{"compound": "VTlF2", "space_group": "R-3m", "system": "(11-20) facet, 9.8-Å-thick slab", "method": "HSEsol", "largest spin moment on one atom [μB]": 2.438}